Simulation summary

- MgCu6Al8 (R-3): DFT (r2SCAN) E_f -0.2 eV atom⁻¹